According to rev-vdW-DF2 in Quantum ESPRESSO on VASP's geometries, an AbbA BccB Ga₂SeTe homobilayer of GaSe-type layers, sequence Te-Ga-Ga-Se / Se-Ga-Ga-Te from the bottom up (site order: bottom to top, uppercase = anion) (remark: not checked against measurements; a Janus layer's step is sensitive to this code's pseudopotentials) has an electrostatic potential difference (vacuum above minus vacuum below) of -13.1 mV. At the LAK on r2SCAN geometries level, an O atom (bonded to 2 Ga and 1 Zn at 1.83 to 1.93 Å) (the higher in coupling of 2 such) in amorphous Ga-Zn oxide (Ga:Zn = 2:1) (defect-free, quenched sample 8) (remark: such values missed their lab check; a learned potential made the glass) shows an oxygen-17 quadrupolar coupling C_Q of 4.84 MHz. At the r2SCAN+rVV10//rev-vdW-DF2 level, the reaction Ir(Me-amd)(CO)2* → Ir(Me-amd)(CO)* + CO* on Ir(111) precovered with 15.5 Zn per nm² (1.61 nm² cell, Me-amd: N,N'-dimethylacetamidinate) (remark: the same calculation in rev-vdW-DF2 missed its lab check on clean surfaces' barriers) shows an Ea from the adsorbed reactant of 1.14 eV, an apparent activation barrier, referenced to the gas-phase reactant of -0.63 eV and a change in transition-state energy from the clean surface, with both energies relative to the gas of 3.37 eV. According to DFT (PBEsol), the band of the antisymmetric Cu-O stretch of O bonded to three Cu (2 modes per cell) at the reacting site after the step RuO4 → RuO3* + O* on bare Cu(111) (0.9 nm² cell) (remark: not checked against measurements; the product may have lower forms) has an IR band intensity per simulation cell (electric field along the surface normal) of 0.0 km/mol. At the PBEsol on HSE06 geometries level, Os incorporated on the Si sublattice (OsSi) in α-quartz silicon dioxide in P3₂21, #154 (charge +2, spin 1, about C2 symmetry, nucleus: O with 1 Si at 1.74 Å and 1 Os at 1.78 Å, 1.78 Å from the atom with the most spin, mean of 2 alike) (remark: the ground state is unsure) shows a ¹⁷O hyperfine coupling (Axx + Ayy + Azz)/3 of -7.08 MHz, a ¹⁷O anisotropic hfi parameter (A∥ − a)/2 of 10.2 MHz, a ¹⁷O NQCC of -6.03 MHz and a spin-up minus spin-down electron count in the atom's Voronoi cell of 0.241 electrons. At the r2SCAN molecular dynamics level, the recoil ejection of HfF from the surface of amorphous HfO₂ with 2 F substituted for each O at 10.0 per nm², from the bare surface (outward-normal kick to the whole HfF group incl. shared ligands, 5 Hf-O, 2 Hf-F and 1 F-Hf bonds to the surface, Hf 3.97 Å below the highest atom, 1.19 nm² cell, 0 K, one trajectory, 21.07 eV recoil, departing fragment = kicked atoms plus ligands that stayed on them, minus any that broke away) (remark: may be off, as the trajectory didn't conserve energy well; a learned potential made the glass) shows a perpendicular kinetic energy of the ejecting fragment, t = 13.11 fs of 18.43 eV, a perpendicular kinetic energy of the ejecting fragment, t = 23.89 fs of 15.09 eV, a perpendicular kinetic energy of the ejecting fragment, t = 38.15 fs of 11.96 eV, a perpendicular kinetic energy of the ejecting fragment, t = 53.73 fs of 9.69 eV, a perpendicular kinetic energy of the ejecting fragment, t = 71.16 fs of 8.01 eV and a perpendicular kinetic energy of the ejecting fragment, t = 87.93 fs of 7.06 eV. At the r2SCAN meta-GGA level, a Ga atom (neighbours O at 1.81, 1.83, 1.84 and 1.86 Å; nearest metal Ga at 3.01 Å; 2.16 Å from the defect) at interstitial H (charge +1; as a hydroxyl; nearest metals Ga at 2.2 Å, Ga at 2.5 Å, In at 2.6 Å, Ga at 2.8 Å and Ga at 3.0 Å) in amorphous ternary oxide containing indium and gallium in a mole ratio of 1 to 5 (remark: such values missed their lab check; a learned potential made the glass) shows a C_Q(⁷¹Ga) of -12.8 MHz and a quadrupole asymmetry parameter η of 0.74. At the HSE06 hybrid DFT level, interstitial Fe in BN in F-43m (charge +1, 1 unpaired electron) (remark: from a small supercell, whose images affect the defect strongly; rough, as a distortion around the defect is nearly unstable) shows a Fe self-force constant along the softest principal axis of 45.5 eV/Å², an intermediate principal on-site spring constant k_mid of iron of 54.0 eV/Å² and an on-site force constant of Fe along the stiffest direction of 55.8 eV/Å². At the ωB97X-D3(BJ) level, the reactant complex of the gas-phase ligand exchange Ni(acac)2 + Si2H6 → NiH(acac) + CH3C(O)CHC(CH3)OSiH2SiH3 (triplet; acac: acetylacetonate) (remark: a ground state's spin is unsure) shows an entropy relative to the separated reactants at 298 K and 1 bar of -163.9 J/(mol K). According to r2SCAN with HSE06 band edges, Nb incorporated on the Al sublattice (NbAl) in monoclinic Al₇BN₈ in Cm, #8 (at the 4b lattice site of an ordered alloy, with 4 nitrogen neighbours averaging 1.90 Å from the site, atoms exchanged with the pure elemental phases) (remark: not checked against measurements) has a formation energy (EF = Eg/2) of 2.24 eV and a favoured charge state with the Fermi energy at the middle of the band gap of 2 e. At the r2SCAN meta-GGA level, Ge migration by the vacancy mechanism in TaN in P-6m2 (on N's site, paired with a vacancy of N) (remark: this method missed its lab check; may not be converged with the cell's size) shows an extrinsic diffusion activation energy (fixed vacancy concentration) of 4.19 eV. According to r2SCAN+rVV10, the band of the N-H stretch of hydrogen-bonded NH bonded to two Si (one mode per cell) at the reacting site before the step O-H* + Hf(NMe2)4 → O-Hf(NMe2)3* + HNMe2 on β-Si₃N₄(0001) surface terminated with 6.0 OH and 6.0 NH per nm² (lateral cell size 1.5 nm²) has a mean internuclear distance r of the bonds taking part in the stretch of 1.021 Å, a Cartesian force constant of the bonded pair projected onto the bond axis of 38.4 eV/Å² and a H-bond length d(H···O) of 2.20 Å. According to ωB97M-V//ωB97X-D3(BJ), the gas-phase dissociation Co(CO)(NO)(NCMe)⁻ (rearranged) → Co(CO)(NCMe) + NO⁻ (NCMe: acetonitrile) (remark: not checked against measurements; the double hybrid and the other functionals disagree; the ion may have a lower form; spin-contaminated) has a reaction energy for dissociation at 0 K of 2.33 eV. At the r2SCAN ΔSCF on r2SCAN+rVV10 geometries level, a C atom (in C5HF6O2; bonded to H and 2 C) of reacted hexafluoroacetylacetone (enol) (split into C5HF6O2 (on Cu) and H (on O)) on pristine Cu₂O (111) facet (adsorbed at an areal density of 0.81/nm²) (remark: not checked against measurements; another termination may be more stable; the surface is metastable, as it has a lower form; includes a rearrangement of the slab; other products may be lower) shows an initial-state part of the C 1s shift (relative to C bonded to H and 2 C in gaseous Hhfac) of -0.03 eV. At the optB88-vdW on rev-vdW-DF2 geometries level, an ordered monolayer of the carboxylic acid C13H10O2 (R-COOH → RCOO* + ½ H2, R = biphenyl-4-yl) on adsorbate-free NiAl(110) (remark: this kind of calculation missed its lab check) shows a most favorable packing density by energy per molecule (3.46 or 4.33) of 4.33 molecules/nm². According to ωB97M-V/SMD//B3LYP-D4, the third intermediate in the aqueous cleavage of the Si-O bond of Si(NH2)2(OH)-OSiH3 (a cluster model of silicon oxynitride) by F⁻ with NH4⁺ (3 further explicit waters, etchant at 1 mol/L, its parts already together, associative path; at this point: adduct) has a Wiberg bond order (WBO) of the silicon–oxygen bond to the leaving group of 0.57, an IAO net charge q(Si) of the central atom of 1.82 e, an IAO charge q(O) of the leaving atom of -1.04 e and a Si-F Wiberg bond order (new bond) of 0.45. According to rev-vdW-DF2, an ordered monolayer of the phosphonic acid C12H27O3P (R-PO(OH)2 → RPO3H* + ½ H2, R = dodecyl) on bare CoSi2(111), ending in a Si-Co-Si trilayer (4.1 molecules per square nanometre, with 2 in the computational cell) (remark: not checked against measurements) has a surface work function prior to functionalisation of 5.32 eV. According to ωB97M-V//ωB97X-D3(BJ), the gas-phase dissociation V(NtBu)H3 → VH3 + NtBu (remark: not checked against measurements; unsure, as CCSD(T) disagrees; the double hybrid and the other functionals disagree) has a BDE at 0 K of 3.86 eV. At the PBE0-D3(BJ)/SMD//B3LYP-D4 level, the aqueous reaction HOCl + H16O2Si10 (SMILES O[Si]1(O)[SiH]2[SiH2][SiH]3[SiH2][SiH]([SiH2]2)[SiH2][SiH]1[SiH2]3) → HCl + H16O3Si10 (SMILES O[Si]1(O)O[SiH]2[SiH2][SiH]3[SiH2][SiH]([SiH2]2)[SiH2][SiH]1[SiH2]3) (in pure water, 1 M undissociated molecules, continuum solvation only) (remark: checked against only a few measurements) shows a ΔG of reaction (25 °C) of -407.7 kJ/mol. At the PBEsol on r2SCAN geometries level, Znᵢ diffusion in trigonal Ta₂C (ditantalum carbide) in P-3m1, #164 (remark: not checked against measurements) shows an in-plane migration barrier, (001) plane of 3.71 eV, an upper-bound activation energy for migration in three dimensions of 4.57 eV and a dissolution energy of Zn at the rate-limiting saddle point (reference: bulk zinc) of 8.19 eV. According to HSE06 ΔSCF on r2SCAN geometries, Ag incorporated on the Hf sublattice (AgHf) in ordered Hf₀.₅Zr₀.₅O₂ in Pc, #7 (polar orthorhombic phase, Hf and Zr in alternate (001) planes, charge -1, atom: O with 2 Zr at 2.06 to 2.17 Å, 1 Hf at 2.09 Å and 1 Ag at 2.58 Å, 2.6 Å from the defect) (remark: such values missed their lab check) has an O 1s XPS chemical shift vs. the equivalent site in the defect-free crystal of -0.82 eV and a ΔEB(O 1s) relative to the perfect-crystal O site average of -0.57 eV. At the PBEsol on HSE06 geometries level, Ru incorporated on the Sn sublattice (RuSn) in rutile stannic oxide in P4₂/mnm, #136 (charge +1, spin 3/2, about D2h symmetry, nucleus: O with 3 Sn at 2.04 to 2.08 Å, 3.79 Å from the atom with the most spin, mean of 4 alike) shows a ¹⁷O hyperfine coupling (Axx + Ayy + Azz)/3 of -3.37 MHz, a ¹⁷O anisotropic hfi parameter (A∥ − a)/2 of -0.84 MHz, a ¹⁷O NQCC of 6.65 MHz and a spin-up minus spin-down electron count in the atom's Voronoi cell of 0.021 electrons. According to HSE06-D3(BJ)//r2SCAN+rVV10, the ligand transfer F* + TiCl4 → Cl* + TiFCl3, which hands Cl to a top Ga atom (originally bonded to 3 N and 3 F) on GaN(0001) with F:Ga(top) = 3:4 (lateral cell area of 1.40 nm²) (remark: not checked against measurements; other bonds change too; the polar slab has an unscreened field) has a ΔE (most strongly bound state found → separated products) of 2.99 eV. At the r2SCAN meta-GGA level, an O atom (bonded to 3 Ga; to 4 Ga without the defect; 2.30 Å from the defect) at an O vacancy holding one H (charge -1; as H on metal; the missing O was bonded to 2 Ga and 2 Zn; nearest metals Zn at 1.6 Å, Ga at 1.8 Å, Ga at 2.1 Å, Zn at 2.2 Å and Ga at 3.2 Å) in amorphous ternary oxide containing gallium and zinc in a mole ratio of 5 to 1 (remark: not checked against measurements; a learned potential made the glass; metals trap two of the electrons; without the cell's charged background, about 0.2 eV higher per unit of positive charge; with the core hole its sign may differ) shows an initial-state oxygen 1s core-electron binding energy minus its mean value in the film without defects of -0.57 eV and an initial-state chemical shift of the O 1s XPS binding energy from the same atom's defect-free value of -0.39 eV. At the rev-vdW-DF2 level, inward B transport at the δ-Ni₂Si(100) surface terminated by Ni (lattice setting b < a < c, 1.9 × 10¹⁴ B atoms/cm², initial state the most stable site at depth ≤ 2.15 Å, final state the most stable site at depth 2.15–4.3 Å) (remark: not checked against measurements; a whole plane shifted sideways, so it may depend on the slab's size) shows an overall activation energy (no ZPE) of 2.19 eV, a barrier zero-point correction ΔZPE of 0 eV and a ν0(300 °C) of 5.4e+12 s⁻¹. According to HISS, host Si-O bond close to the interface of an amorphous HfO₂ film on amorphous SiO₂ (1.3 Å into the amorphous SiO2 from interface 1, total charge 0, reaction: among the atoms of Si-O + HCl, a step that breaks Cl-H and forms O-H and Si-Cl) (remark: one path at one site in one model; not checked against measurements) has an IS energy referenced to the separated reactants, neutral site and gas-phase HCl of 0.67 eV and a relative energy of the final state (zero: separated neutral site and HCl gas molecule) of 3.28 eV. According to RPBE on r2SCAN geometries, Ta diffusing by the vacancy mechanism in cubic Sc-Al compound ScAl in Pm-3m, #221 (Al-site substitutional–vacancy pair, vacancy also on the Al site) (remark: the same calculation in r2SCAN missed its lab check; the whole cell distorts, so it may depend on the cell's size; an upper bound) has an extrinsic diffusion activation energy (fixed vacancy concentration) of 2.67 eV. At the r2SCAN ΔSCF on r2SCAN+rVV10 geometries level, a surface Mo atom (bonded to 10 Mo, and to C of the adsorbate; level with the adsorbate-free surface's top heavy atom; one of 2 alike) beside intact adsorbed CpH on clean Mo(110) (adsorbed at an areal density of 0.89/nm²) (remark: its lab check passed, but had no case like this) shows a Mo 3d5/2 binding energy (referenced to the Fermi level, calibrated to one measured line) of 227.67 eV, a molybdenum 3d5/2 core-electron binding energy shift (ΔCEBE) from the same level in the substrate of -0.22 eV, a Mo 3d5/2 CLS in the initial-state approximation, relative to the substrate peak of -0.10 eV and a screening component of the substrate-referenced molybdenum 3d5/2 binding-energy shift of -0.12 eV. According to r2SCAN+rVV10, HfO₂ (orthorhombic, Pca21, polar) with 3.12% of the anions replaced by N and 3.12% by F (stress-free conditions, Hf₃₂O₆₀N₂F₂ computational cell, concerted polarization reversal of the whole cell via the tetragonal state) (remark: not checked against measurements; the tetragonal structure is distorted) has a polarization switching barrier of 87.1 meV per formula unit, an energy of the switched state relative to the initial state, with the dopant sites unchanged of -0.1 meV per formula unit and a ½ΔP on switching, c-axis component of 50.9 μC cm⁻². At the HSE06 ΔSCF on r2SCAN geometries level, a Ga atom (neighbours O at 1.88, 1.95, 1.97 and 2.03 Å; H at 1.58 Å; nearest metal Ga at 2.99 Å; 1.58 Å from the defect) at an O vacancy holding two H (charge 0; as two H on metals; the missing O was bonded to 1 In, 2 Ga and 1 Zn; nearest metals Ga at 2.0 Å, Ga at 2.2 Å, In at 2.3 Å, Zn at 2.8 Å and Ga at 3.4 Å) in a-InGaZnO (In:Ga:Zn = 2:3:1) (remark: not checked against measurements; a learned potential made the glass) shows a gallium 2p core-level binding energy minus its mean value in the film without defects of -0.33 eV. At the r2SCAN with semicore states level, an O atom (bonded to 3 Ga at 1.83 to 1.93 Å) in amorphous Ga₂O₃ (a-Ga₂O₃) (undefected host, quenched structure no. 7) (remark: such values missed their lab check; a learned potential made the glass) shows an oxygen-17 quadrupolar coupling C_Q of 5.55 MHz. According to ωB97X-D3(BJ), the gas-phase protolysis Ga(CH3)3 + HN(CH3)2 → Ga(N(CH3)2)(CH3)2 + CH4 has a r_Ga–N (new bond in product 1) of 1.83 Å, a Mayer bond order (MBO) of the newly formed Ga–N bond in the first product of 1.11, a Hirshfeld atomic charge of gallium in product 1 of 0.51 e, a r(H–C) for the bond formed in the second product of 1.10 Å and a MBO of the newly formed H–C bond in product 2 of 1.00.